At the ωB97X-D3(BJ) level, gaseous GeHFCl2 (name: dichlorofluorogermane) shows a fluorine–germanium–hydrogen angle of 109 °.